Simulation summary

## Rb2YScS4 (P-3m1), (11-20) surface, 9.8 Å film
r²SCAN results
conduction band minimum below the vacuum level: 2.3 eV

## Si₂CGe (Fmm2), (100) facet, 12.2 Å slab
BEEF-vdW results
conduction band minimum below the vacuum level: 4.2 eV

## BaIrPtO₆ (P312), (112̄0) facet, 7.9 Å slab
PBEsol results
conduction band minimum below the vacuum level: 5.4 eV

## GaAl₂P₃ (C222₁), (110) facet, 5.2 Å slab
r²SCAN results
conduction band minimum below the vacuum level: 4.0 eV

## BiAs₃ (R3̄m), (0001) facet, 3.7 Å slab
WC results
conduction band minimum below the vacuum level: 4.4 eV

## Cu₂SiSe₃ (Cc), (010) facet, 11.6 Å slab
PBEsol+U results
conduction band minimum below the vacuum level: 4.9 eV

## BaSbO2Cl (Cmcm), (100) surface, 11.6 Å film
LDA results
conduction band minimum below the vacuum level: 3.5 eV

## LiGaSi₂O₆ (C2/c), (001) facet, 9.9 Å slab
MVS results
conduction band minimum below the vacuum level: 3.3 eV

## MgZn₄S₃Te₂ (R3m), (112̄0) facet, 8.0 Å slab
r²SCAN results
conduction band minimum below the vacuum level: 3.3 eV

## InAl4As2Sb3 (Cm), (010) surface, 4.3 Å film
PBEsol results
conduction band minimum below the vacuum level: 3.8 eV

## Hg2SnSiAs4 (I-4), (100) surface, 9.0 Å film
HSE06 results
conduction band minimum below the vacuum level: 4.1 eV

## PbZnTe₂ (R3m), 2D slab, 2 ML
N12 results
remark: doubtful
conduction band minimum below the vacuum level: 4.1 eV

## Ca₃FeN₃ (Cmcm), (001) facet, 12.4 Å slab
r²SCAN results
conduction band minimum below the vacuum level: 2.9 eV

## CaY₂Se₄ (Imma), (110) facet, 8.7 Å slab
LDA results
conduction band minimum below the vacuum level: 3.9 eV

## Ga₄Se₃S (Cm), 2D slab, 1L nanosheet
r²SCAN+D3(BJ) results
remark: doubtful
conduction band minimum below the vacuum level: 3.6 eV

## Na2SrO2 (P-3m1), (11-20) surface, 5.6 Å film
HSE06 results
conduction band minimum below the vacuum level: 1.6 eV